First-principles data

- rutile TiO2 (space group P4_2/mnm), (001) in-plane biaxial strain of +0.75%: HSEsol calculated direct band gap 3.355 eV [experiment: unstrained TiO2 (rutile, P42/mnm): smallest direct gap 3.2 eV]
- cubic perovskite RbZnF3, biaxially strained by +2% in the (110) plane, cell otherwise fixed: GW (G0W0 from LDA) calculated direct band gap 8.416 eV
- cubic Mg2C (space group Fm-3m): B3LYP calculated direct band gap 2.844 eV
- InI, two-dimensional (2D) nanosheet, in-plane uniaxial ε = +1%, ⊥ shortest lattice translation: hybrid DFT (HSE06) calculated direct band gap 2.788 eV
- tetragonal K2SnBr6 (space group P4/mnc), (001) in-plane biaxial strain of -2.4%: PBE0@PBE calculated direct band gap 3.385 eV
- tetragonal ordered Sc0.25Ga0.5Al0.25N (space group P-42m): revTPSS calculated direct band gap 2.811 eV
- tetragonal KLaTi2O6 (space group P4/mmm), +3.6% shear deformation between [100] and [001]: WC calculated direct band gap 1.994 eV
- monoclinic ordered Ge0.75Si0.25O2 (space group P2), (001) in-plane biaxial strain of -0.5%: PBE0@PBE calculated direct band gap 5.346 eV